{"compound": "rhombohedral LaAlO3", "space_group": "R-3c, #167", "system": "defect pair of a calcium substitutional on lanthanum and a nitrogen substitutional on oxygen", "method": "r²SCAN", "remark": "the host may rearrange around Ca_La–N_O(+1); the host may rearrange around Ca_La–N_O(0)", "metastable E(1+/0) - E_VBM [eV]": 0.83}
{"compound": "m-ZrO2", "system": "defect pair of a chlorine substitutional on oxygen and a strontium substitutional on zirconium", "method": "r²SCAN", "remark": "Cl_O–Sr_Zr(+1) is lower with its parts further apart; Cl_O–Sr_Zr(+2) is lower with its parts further apart", "metastable E(2+/1+) - E_VBM [eV]": -0.13}
{"compound": "theta-Al2O3", "system": "oxygen divacancy", "method": "r²SCAN", "remark": "v_O–v_O(+3) is lower with its parts further apart", "metastable E(3+/2+) - E_VBM [eV]": 1.22}